First-principles data

HSE12s predicts that a (110)-oriented CrH₆K₃ surface (Fm3̄m) (8.9 Å film) has a theoretical VBM–CBM gap of 3.65 eV.

DFT-HSE06 gives a (112̄0) thin film of GaNTi₆ (about 12 Å thick (on the ordered crystal's own axes), with Hf for the outermost Ti) a theoretical VBM–CBM gap of 0.00 eV.

DFT-HSE06 gives the (100) surface of Ba5Sr4 (I4/mmm) (7.2 Å film) a theoretical VBM–CBM gap of 0.00 eV.

DFT-r2SCAN predicts that a (101̄1)-oriented CuNi₂Sn₄ surface (R3̄m) (10.7 Å film) has a theoretical VBM–CBM gap of 0.00 eV.

DFT-HSE06 predicts that a (112̄0) thin film of La₂SbSe (about 9 Å thick ({110} on the underlying cubic axes)) has a theoretical VBM–CBM gap of 0.00 eV.

DFT (LDA) predicts that a (101) film of ScTa2Ga4 (about 13 Å thick (on the ordered crystal's own axes), with In for the outermost Ga) has a theoretical VBM–CBM gap of 0.00 eV.

DFT-HSE06 gives a (112̄0)-oriented Cs₂F₆Tc surface (P3̄m1) (12.4 Å film) a theoretical VBM–CBM gap of 0.00 eV.

DFT-HSE06 predicts that GaIn₃O₁₆V₄ (C2) has a theoretical VBM–CBM gap of 3.12 eV.